First-principles data

According to r2SCAN+rVV10, initially bare tetragonal SrTiO3(001), TiO2-ended, after replacing 7.4 O per nm² by 2 Cl each (1.21 nm² cell) (remark: a rebuilt layer, which a real surface needn't reach; from a provisional projection) has a mean ICOHP of the intact back bonds to O before the modification (surface Ti bonded to 1 Cl of the added atoms) of -4.84 eV and a mean ICOHP of the intact back bonds to O after the modification (surface Ti bonded to 1 Cl of the added atoms) of -5.08 eV.